Computed values

[PET-OMat-S (machine-learned potential)] CePd2Al7In (Cm): E_f = -0.49 eV/atom
[HSE06] ZrNb3N4 (P-6m2) (remark: doubtful: it includes the strain energy of another functional's geometry): E_f = -1.37 eV/atom
[HSE06] Ta2Co3Au2 (R-3m) (remark: doubtful: it includes the strain energy of another functional's geometry): E_f = 0.17 eV/atom
[PBEsol] Sn14SiC (I-42m): E_f = 0.22 eV/atom
[r2SCAN] WReS4 (Pmmn), 2D slab, 1 layer (remark: doubtful: it includes the strain energy of another functional's geometry): E_f = -0.63 eV/atom
[PET-OMAD-S (machine-learned potential)] CuAg3Ge2S6 (P1): E_f = -0.25 eV/atom
[SevenNet-0+D3(BJ) (machine-learned potential)] In2Al5As6Sb (R3m): E_f = -0.30 eV/atom
[SCAN] Sc6SnGeN (F-43m) (remark: doubtful: it includes the strain energy of another functional's geometry): E_f = -0.89 eV/atom